{"formula": "trigonal InCuNiHf", "sg": "P-3m1", "case": "substitutional Sc impurity at the Hf site, 1 in 8", "xc": "r²SCAN", "density of states within about 0.4 eV of the Fermi level [states/eV per atom]": 0.484}
{"formula": "NiPtO2", "case": "(11-20) thin film, about 7 Å thick (on the ordered crystal's own axes)", "xc": "HSE", "remark": "not the ground state", "work function [eV]": 4.89}
{"formula": "Sn5Se5S", "sg": "C2/m", "case": "(100) surface, 12.2 Å film", "xc": "PET-MAD-S 1.6 (machine-learned potential)", "surface energy [J/m2]": 0.42}
{"formula": "orthorhombic Al2SrO4", "sg": "Ama2", "expt.": "Al2SrO4 (P21): formation enthalpy = -2340.5 kJ/mol (298 K)", "xc": "r²SCAN", "formation energy [eV/atom]": -3.31}
{"formula": "orthorhombic Sc3Te4", "sg": "Pbam", "case": "substitutional S impurity at the Te site (4-fold site), 1 in 16", "xc": "HSE", "density of states within about 0.4 eV of the Fermi level [states/eV per atom]": 0.273}
{"formula": "triclinic NaPSe3 (100) surface", "sg": "P-1", "case": "17.6 Å film", "xc": "HSE", "surface energy [J/m2]": 0.09}
{"formula": "cubic AuYCaGe", "sg": "F-43m", "xc": "HSE", "density of states within about 0.2 eV of the Fermi level [states/eV per atom]": 0.249, "mean Fermi velocity [10⁵ m/s]": 5.223}
{"formula": "tetragonal Ag2Au9Pd", "sg": "P4/mmm", "case": "neutral Pd on the Ag site, 24-atom cell", "xc": "r²SCAN", "largest shift of a host atom [Å]": 0.026}
{"formula": "orthorhombic SnPdLa (001) surface", "sg": "Pnma", "case": "11.9 Å film", "xc": "r2SCAN+SOC", "density of states within about 0.2 eV of the Fermi level [states/eV per atom]": 0.448}
{"formula": "ζ-V2O5", "expt.": "V2O5 (orthorhombic, Pmmn): optical gap = 2.2 eV (single crystal, optical absorption edge)", "xc": "GGA-PBEsol", "calculated widest gap near the Fermi level [eV]": 1.474, "calculated gap between filled and empty levels [eV]": 1.474}
{"formula": "MgIr4", "case": "(110) film, about 13 Å thick ({210} on the underlying cubic axes), with Cu for the outermost Ir", "xc": "r²SCAN", "calculated band gap [eV]": 0.00}
{"formula": "Ru5Co", "sg": "R32", "case": "neutral Co vacancy, 24-atom cell", "xc": "GGA-PBEsol", "mean outward shift of the defect site's first shell of neighbours [Å]": -0.004, "largest shift of a host atom [Å]": 0.017}
{"formula": "MgAc2O4", "sg": "I4/mmm", "xc": "HISS", "calculated band gap [eV]": 4.51}
{"formula": "monoclinic Al2Ca6O", "sg": "C2/m", "case": "substitutional S impurity at the O site, 1 in 4", "xc": "GGA-PBEsol", "substitution energy [eV]": 2.60}
{"formula": "monoclinic Nb2AlScO8", "sg": "Cm", "case": "neutral O vacancy defect (site 3 of 8), 36-atom cell, from the pure elements", "xc": "GGA-PBEsol", "formation energy [eV]": 6.23}
{"formula": "rhombohedral BiHgAs (11-20) surface", "sg": "R3m", "case": "8.0 Å film", "xc": "SG4", "electron affinity [eV]": 3.71}